Simulation summary

| Compound | Space group | Case | Method | Remark | Result |
|---|---|---|---|---|---|
| unmodified platinum (111) | - | ordered monolayer of the phosphonic acid C4H11O3P (R-PO(OH)2 → RPO3H* + ½ H2, R = butyl) | optB88-vdW on rev-vdW-DF2 geometries | not checked against measurements; a small difference, which magnifies errors | reaction energy per added molecule (on going from 3.75 to 4.28 per nm², negative if favourable) -0.8 eV |
| monoclinic hafnia | - | complex formed by interstitial H and an Y-on-Hf substitution (H_i–Y_Hf), total magnetization (μB): 1 for q = -1, 0 for q = -2, metastable minimum for q = -2 | r2SCAN | one charge is never the lowest (negative U); the pair isn't bound at some charges; one charge would lose its carrier to a band; from an extrapolated curve; such barriers missed their lab check, and real ones can be far lower | Marcus capture barrier (electron capture at charge -1) 0.32 eV |
| bixbyite indium(III) oxide | Ia-3 | complex formed by a vacant O site and a Sn-on-In substitution (VO–SnIn), 6-fold O-coordinated In site, mean distance 2.19 Å, total magnetic moment 1 μB for q = +2 and 0 μB for q = +1 | r2SCAN | one charge is never the lowest (negative U); the pair isn't bound at some charges; the host also self-traps holes; such barriers missed their lab check, and real ones can be far lower | classical capture barrier from the configuration-coordinate curves (hole capture at charge +1) 0.10 eV |
| In-Zn-O in the amorphous phase (In:Zn at. ratio 1:5) | - | O atom (bonded to 4 Zn; 2.73 Å from the defect) at interstitial H (charge -1; as H on metal; nearest metals Zn at 1.7 Å, Zn at 1.7 Å, Zn at 2.1 Å, Zn at 2.6 Å and In at 3.1 Å) | LAK on r2SCAN geometries | such values missed their lab check; a learned potential made the glass; usually not the lowest form at this charge; the sign means little, as η is near 1 | quadrupole coupling C_Q of ¹⁷O -0.99 MHz |
| gaseous Ag(MeCp)⁺ | - | doublet, cation of: (methylcyclopentadienyl)silver | ωB97X-D3(BJ) | - | zero-point energy 2.983 eV |
| 4H-SiC | P63mc | As on Si's site next to Ga on Si's site, 4H polytype, charge 0, on the Si site with 4 C at 1.88 to 1.89 Å and the Si site with 4 C at 1.89 to 1.90 Å, atom: C with 2 Si at 1.86 Å, 1 As at 1.89 Å and 1 Ga at 2.01 Å, 1.9 Å from the defect | r2SCAN | - | Bader charge of C (ground state) -2.06 e; change in the Bader charge of C (from the perfect crystal) 0.71 e |
| cubic yttria | Ia-3 | complex formed by a vacant O site and a Hf-on-Y substitution (VO–HfY), charge 0, spin 1/2, on the Y site with 6 O at a mean 2.28 Å, about C1 symmetry, nucleus: Hf with 5 O at 2.06 to 2.23 Å, part of the defect, 4.1 Å from the atom with the most spin | HSE06 | - | net spin on the atom (in its Voronoi cell) 0.060 electrons; net s spin on the atom (in its PAW sphere) 0.002 electrons; net p spin on the atom (in its PAW sphere) 0.001 electrons; net d spin on the atom (in its PAW sphere) 0.030 electrons |
| perovskite-phase SrHfO3 with 1 zinc and 2 niobium co-substituted for hafnium in every 8 formula units | - | minimum-energy configuration among those examined, no residual stress, sp. gr. P-1 | DD-PBE0 on r2SCAN+rVV10 geometries | not checked against measurements | calculated band gap 4.35 eV |
| ordered In0.25Al0.75As | P-43m | Re-on-Al substitution (ReAl), ordered alloy, elemental reference states for all atomic chemical potentials | HSE06 | a hybrid suits this metal reservoir poorly; not checked against measurements | formation energy with Fermi level in mid gap 3.89 eV; most stable charge with Fermi level in mid gap 0.00 e; formation energy with Fermi level at valence band top (charge +2) 2.97 eV; formation energy with Fermi level at valence band top (charge +1) 3.15 eV; formation energy with Fermi level at valence band top (charge 0) 3.89 eV; formation energy with Fermi level at valence band top (charge -1) 5.67 eV |
| O3≡Si• dangling bond near the SiO2/Si0.75Ge0.25(110) interface, with the Si0.75Ge0.25 pseudomorphically strained to Si | - | 4.3 Å into the amorphous SiO2 from interface 2, total charge 0, reaction: Si• + HCl → Si-Cl + H | HSE06 | one path at one site in one model; an end point may not be fully relaxed; a higher saddle may be missing; not checked against measurements | energy of the transition state relative to the neutral dangling bond alone and HCl in the gas 1.55 eV |
| a shorted capacitor of wurtzite AlN (0001) between Ru(0001) electrodes | - | 8 cation planes thick, hcp Ru strained to fit the film, abrupt single-domain model, with 1/3 H added for each outermost cation at its top interface, polarized toward the top interface | PBEsol on r2SCAN+rVV10 geometries | the same calculation in HSE06 missed its lab check | electron barrier (interface that the polarization points away from) 2.48 eV; electron barrier (interface that the polarization points toward) 2.62 eV; hole barrier (interface that the polarization points away from) 1.74 eV; hole barrier (interface that the polarization points toward) 1.60 eV |
| Si0.5Ge0.5(100)-(2×1), with one H on each dimer atom | - | N atom (bonded to H, and to Si of the surface) of intact adsorbed NH, coverage 0.82 per nm² | HSE06 ΔSCF on r2SCAN+rVV10 geometries | one random arrangement of the alloy; at best metastable, as a reacted form is lower; a bond of the surface opens | core-level N 1s binding energy (from the vacuum level of the adsorbate-free surface, calibrated to one measured line) 400.52 eV |